Simulation summary

At the LAK on r2SCAN geometries level, an O atom (bonded to 1 In, 1 Ga and 2 Zn; 2.96 Å from the defect) at an O vacancy holding two H (charge 0; as two H on metals; the missing O was bonded to 3 Ga; nearest metals Ga at 2.1 Å, Ga at 2.3 Å, Ga at 2.9 Å, Zn at 3.0 Å and Ga at 3.2 Å) in amorphous multicomponent oxide with In, Ga and Zn cations in a mole ratio of 1:4:1 (remark: such values missed their lab check; a learned potential made the glass; includes a lasting rearrangement of the glass; the sign means little, as η is near 1) shows a nuclear quadrupole coupling constant C_Q of ¹⁷O of 2.49 MHz. At the HSE06 level, La on Zr's site next to N on O's site in ZrSiO4 (I41/amd) (charge 0, spin 1, about Cs symmetry, nucleus: O with 1 Si at 1.60 Å and 2 Zr at 2.14 to 2.27 Å, 2.69 Å from the atom with the most spin, mean of 2 alike) (remark: the ground state is unsure; the sign means little, as η is near 1) shows a ¹⁷O quadrupolar coupling constant C_Q of 2.44 MHz and a quadrupole asymmetry parameter of 0.96. According to DD-PBE0 on HSE06 geometries, Al on Si's site next to interstitial Li in alpha-quartz SiO2 (P3221) (charge +1, spin 1/2, about C1 symmetry, nucleus: Al with 4 O at 1.67 to 1.82 Å and 1 Li at 2.58 Å, part of the defect, 1.82 Å from the atom with the most spin) (remark: HSE06, which gave the structure, may spread the hole too far) has an aluminum-27 nuclear quadrupole coupling eQV_zz/h of -13.0 MHz and a spin-up minus spin-down electron count in the atom's Voronoi cell of -0.006 electrons. According to RPBE//r2SCAN+rVV10, the reaction ZnEt2 → ZnEt* + Et* (dissociative adsorption) on bare InAs(110) (1.57 nm² cell) (remark: not checked against measurements) has a pre-reaction adsorption energy, negative when bound of 0.42 eV, a product energy referenced to the separated reactants of -0.10 eV and a ΔE_rxn from the separated reactants to the product, at the most favourable site found of -0.13 eV. According to HSE06-D3//r2SCAN+rVV10, hexafluoroacetylacetone (enol) adsorbed on GaN(0001), with NH2 on three in four of the top Ga atoms and NH3 on the rest (coverage 0.95 per nm², reacted: split into C5HO2F6 (unbound) and H (on N), 1 O-H bond opened) (remark: not checked against measurements; the slab has an unscreened polarization field; other products may be lower) has a reaction energy for chemisorption from the gas, with reaction at the surface (negative = exothermic) of -1.24 eV. At the rev-vdW-DF2 level, an ordered monolayer of the amine C12H27N (R-NH2 → RNH2*, R = dodecyl) on pristine (0001) surface of hexagonal La2O3 (remark: not checked against measurements; a small difference, which magnifies errors) shows an energy change per molecule added on taking the packing density from 2.99 to 3.74 per nm² (negative if energy is released) of -1.8 eV and an energy change per molecule added on taking the packing density from 3.74 to 4.99 per nm² (negative if energy is released) of -0.1 eV. At the optB86b-vdW on r2SCAN geometries level, Be impurity in AlOs (Pm-3m, No. 221) (rich limits from the elemental reference phases or the onset of spontaneous vacancy formation, neglecting secondary compound phases) (remark: the same calculation in r2SCAN missed its lab check; this route is in doubt) shows an equilibrium E_a for Os-vacancy-assisted diffusion from the ground-state site, Os-rich of 4.23 eV, an equilibrium E_a for Al-vacancy-assisted diffusion from the ground-state site, Os-rich of 5.59 eV, an equilibrium E_a for Os-vacancy-assisted diffusion from the ground-state site, Al-rich of 3.09 eV and an equilibrium E_a for Al-vacancy-assisted diffusion from the ground-state site, Al-rich of 7.40 eV. According to HSE06, a Pt dopant on a Ti site in macedonite (TiPbO3) (using elemental reference phases for the atomic chemical potentials) (remark: a hybrid suits this metal reservoir poorly; not checked against measurements) has a formation energy ΔE_f with the Fermi level at the center of the bandgap of 9.24 eV, a q minimizing the formation energy E_f(q) at E_F = E_g/2 above the VBM of 0.00 e, a formation energy at the VBM for charge state +1 of 9.03 eV, a formation energy at the VBM for charge state 0 of 9.24 eV, a formation energy at the VBM for charge state -2 of 12.55 eV and a formation energy at the VBM for charge state -4 of 16.86 eV. According to HSE06 on r2SCAN geometries, heavily carbon-doped BAs (F-43m, 1.1×10²¹ dopant atoms/cm³ on 3.12% of the boron sites) (periodic dopants in the neutral charge state, lattice vectors of the r2SCAN-relaxed undoped host, spin-orbit effects omitted) (remark: this method missed its lab check) has a calculated change in E_g on adding as many electrons to the undoped host in jellium of -0.030 eV, a conductivity effective mass of the undoped host with an equal electron concentration in jellium of 0.366 mₑ and an unscreened plasma frequency of the undoped host with the same number of electrons in a jellium background of 2.07 eV. At the r²SCAN level, Br trapped at a vacancy of N in MoN (Pnma) (Br next to 6 Mo and 8 N) shows a lowest of the three local vibrational mode energies of Br (host atoms fixed) of 34 meV, a second-lowest of the three local vibrational mode energies of Br (host atoms fixed) of 36 meV and a ħω_max of the three Br modes (fixed host) of 37 meV. At the DD-PBE0 on HSE06 geometries level, Au on Zr's site in monoclinic ZrO2 (P21/c) (charge 0, spin 1/2, about C1 symmetry, nucleus: Zr with 7 O at 2.05 to 2.29 Å, 2.12 Å from the atom with the most spin) (remark: this charge is never the stable one; the isotropic part lacks core polarization) shows a ⁹¹Zr dipolar hyperfine term T (A∥ = a_iso + 2T) of 0.64 MHz. According to r²SCAN, an O atom (bonded to 3 In and 1 Ga; 3.47 Å from the defect) at an O vacancy holding one H (charge -1; as H on metal; the missing O was bonded to 4 In; nearest metals In at 1.7 Å, In at 2.3 Å, In at 2.4 Å, In at 2.7 Å and In at 3.2 Å) in amorphous indium gallium oxide with an atomic In:Ga ratio of 3:1 (remark: such values missed their lab check; a learned potential made the glass; it may ionize in a larger cell; metals trap two of the electrons, and in HSE06 such forms are almost never as stable as charge +1) has a nuclear quadrupole coupling constant C_Q of ¹⁷O of -2.02 MHz and a η (EFG) of 0.84.